Simulation summary

crystal, space group, case, method, remark, ledge energy per edge period with μ at the mean of its pure-element bounds [meV], step energy per unit length at chemical potentials midway between the pure-element limits [meV/Å], step formation energy per period in the Ti-rich limit (μ_Ti of pure Ti) [meV], step formation energy per period in the N-rich limit (μ_N of pure N) [meV]
titanium mononitride, Fm-3m, "open ledge along [11-2] on the (111) surface terminated by the Ti layer, (153) vicinal, unreconstructed one-layer step, 4.5 Å wide terraces, PBEsol lowest-energy edge termination at midpoint chemical potentials, least-coordinated Ti having 3 neighbours, Δn(N) = +1 per period vs. bulk and terraces", GGA-PBEsol, the same calculation in r2SCAN+rVV10 missed its lab check; the unreconstructed terrace may be unstable against steps, -810, -157.0, 1134, -2753